Simulation summary

- Sc2InAl3Mg3O12 (Cm), (001) in-plane biaxial strain of +1%: PET-OMat-S (machine-learned potential) energy relative to the unstrained cell 1.870 meV/atom, mean in-plane stress, positive in tension 2.636 GPa
- cubic barium zirconate, shear strain of +1.5% between the [001] and [110] directions: rigid-ion Morse (force field) energy relative to the unstrained cell 0.859 meV/atom, shear stress 1.242 GPa
- SiGe (P3m1), -1% uniaxial strain along [1-100]: PBE energy relative to the unstrained cell 1.000 meV/atom, uniaxial stress, positive in tension -1.434 GPa
- HfNbCN (R3m), -1% uniaxial strain along [0001]: PET-MAD-S 1.6 (machine-learned potential) energy relative to the unstrained cell 1.189 meV/atom, uniaxial stress, positive in tension -3.310 GPa
- SnSb2Se2Te2, freestanding sheet, uniaxial strain of +3.2% parallel to the shortest primitive vector: r²SCAN energy relative to the unstrained cell 5.273 meV/atom, uniaxial stress, positive in tension 2.445 N/m
- NiAl2O4 (Fd-3m), -1.5% uniaxial strain along [110]: rigid-ion Morse (force field) energy relative to the unstrained cell 1.573 meV/atom, uniaxial stress, positive in tension -3.607 GPa
- ordered Ge0.25Si0.75O2 (C2), (100) in-plane biaxial strain of -0.8%: MACE-MPA-0 (machine-learned potential) energy relative to the unstrained cell 0.265 meV/atom, mean in-plane stress, positive in tension -0.341 GPa
- WMoO6, sheet, +0.75% biaxial strain in its plane: PET-MAD-S 1.6 (machine-learned potential) energy relative to the unstrained cell 1.704 meV/atom, mean in-plane stress, positive in tension 2.083 N/m